DFT results

At the r²SCAN + transition-state theory level, hydrogen interstitial defect in a-Sn-Zn-O, Sn/Zn = 1/1 (155-atom cell, configuration 6) (remark: a learned potential made the glass; not checked against measurements) shows a H/D diffusivity ratio, DH/DD, at 100 °C of 1.0, a H/D diffusivity ratio, DH/DD, at 200 °C of 1.1, a H/D diffusivity ratio, DH/DD, at 300 °C of 1.1 and a H/D diffusivity ratio, DH/DD, at 400 °C of 1.2.